DFT results

Al–ligand bond cleavage in Al(CH3CH(CH2)CH3)(CH3)* yielding Al(CH3)* + CH3CH(CH2)CH3* on the Al-terminated γ-TiAl (110) facet
functional: harmonic transition-state theory on r2SCAN+rVV10//rev-vdW-DF2
remark: the same calculation in rev-vdW-DF2 missed its lab check on barriers; no saddle, as the path falls straight to the products; the slab's lower magnetic state isn't used
decadic logarithm of the forward rate coefficient in s⁻¹ at 200 °C: 12.0
decadic logarithm of the forward rate coefficient in s⁻¹ at 300 °C: 12.2
decadic logarithm of the forward rate coefficient in s⁻¹ at 400 °C: 12.3
log10(k_rev/s⁻¹) at 300 °C, per site at unit coverages: 11.0

underdense amorphous InGaZnO4 of density 5.53 g/cm³, O atom (neighbours Zn at 1.91 Å (which has 4 O), Zn at 1.91 Å (4 O), In at 2.06 Å (4 O); H at 2.27 Å; 2.27 Å from the defect) at interstitial H (charge 0; as H on metal; nearest metals Zn at 1.7 Å, In at 2.4 Å, Zn at 2.7 Å, Zn at 3.0 Å and Zn at 3.8 Å)
functional: HSE06 on r2SCAN geometries
remark: a learned potential made the glass; the structure isn't a minimum in HSE06; this form is never the stable one in HSE06
l = 0 component of the spin population in the atom's PAW augmentation sphere: 0.006 electrons
atomic p spin population (PAW sphere): 0.086 electrons

Al-doped monoclinic HfO2 (P21/c) with Al on 6.25% of cation sites and charge-compensating vacancies on 1.56% of O sites, film constrained in plane to the (111) net of the polar phase, biaxially strained by +1%, own lowest-energy orientation, alloy modeled by one Hf30Al2O63 SQS
functional: PBEsol
remark: not checked against measurements; the monoclinic phase is strongly distorted
shortest edge length of the pseudo-cubic unit cell: 5.031 Å
intermediate pseudocubic lattice constant: 5.157 Å
largest of the three pseudocubic cell lengths: 5.406 Å

2H-molybdenum(IV) sulfide, nitrogen at the sulfur position next to tantalum at the molybdenum position, 2H polytype, at the measured lattice, charge 0, Cs symmetry, local vibrational mode: the 2nd highest of 4
functional: r²SCAN
harmonic vibrational frequency: 607 cm^-1
localised-mode wavenumber in the harmonic approximation for ¹⁵N rather than ¹⁴N on the defect's N site: 589 cm^-1

aqueous-phase deprotonation reaction [Ru(NH3)2(H2O)4]²⁺ → [Ru(NH3)2(OH)(H2O)3]⁺ + H⁺
functional: ωB97M-V/SMD//B3LYP-D4 with 12 explicit outer waters
remark: this method missed its lab check; the method's mean absolute error on like measurements is 1.6 log units
acid dissociation exponent at 25 °C: 10.7
ΔG°_rxn(25 °C): 61.0 kJ/mol

gas-phase dissociative electron attachment e⁻ + Hguan → (CH3)2CHNHC(N(CH3)2)NC(CH3)2 + H⁻, parent molecule: N,N'-diisopropyl-N'',N''-dimethylguanidine
functional: r2SCAN-D4//ωB97X-D3(BJ)
remark: not checked against measurements
Eth (thermochemical, 0 K): 2.79 eV

cubic cadmium(II) telluride (F-43m, cubic), undissociated 60° dislocation, Burgers vector 1/2⟨110⟩, line along ⟨110⟩, glide plane (111), core structure: glide set, with a 5/7 ring and a single period, dipole array with cores 22 Å apart
functional: r²SCAN
remark: not checked against measurements
θ_min at the Cd core: 91 degrees
max. bond angle, Cd dislocation core: 150 degrees
minimum Voronoi atomic volume deviation from the bulk value in the Cd dislocation core: -5.3 %
most positive relative deviation of an atom's Voronoi cell volume from its bulk value at the Cd core: 13.1 %

dissociative ionization of gaseous TaCl5(AsH3) to TaCl5⁺ + AsH3 + 2e⁻ by electron impact
functional: r2SCAN-D4//ωB97X-D3(BJ)
remark: not checked against measurements
Eth (thermochemical, 0 K): 10.50 eV

single Ge_Si defect 4.2 Å beneath the Si-terminated TaSi2(10-12) surface
functional: r2SCAN+rVV10 on rescaled rev-vdW-DF2 geometries
remark: the same calculation in rev-vdW-DF2 missed its lab check on pure metals
substitutional energy of Ge at the Si site (μ_Ge and μ_Si from the pure solids): 0.46 eV

rutile germanium oxide, nitrogen at the oxygen position, charge 0, spin 1/2, about C2v symmetry, nucleus: Ge with 5 O at 1.88 to 1.89 Å and 1 N at 1.93 Å, 1.93 Å from the atom with the most spin
functional: PBEsol on HSE06 geometries
⁷³Ge quadrupolar coupling constant: -15.0 MHz
net unpaired spin inside the atomic Voronoi polyhedron: -0.006 electrons

Cu adatom on a free-standing 1H-MoS2 monolayer containing a single top-layer S vacancy, deposited from above, final relaxed position
functional: r2SCAN+rVV10
Bader charge of Cu: 0.11 e
Hirshfeld moment on Cu: 0.11 μB
total magnetic moment: 1 μB
distance of closest approach between Cu and Mo atoms: 2.59 Å

rutile TiO2 (P42/mnm), vacancy of O, charge 0, spin 1, about C1 symmetry, nucleus: O with 3 Ti at 1.75 to 2.03 Å, 5.78 Å from the atom with the most spin
functional: r2SCAN on HSE06 geometries
electric quadrupole interaction constant eQV_zz/h of O-17: 1.29 MHz
net unpaired spin inside the atomic Voronoi polyhedron: 0.010 electrons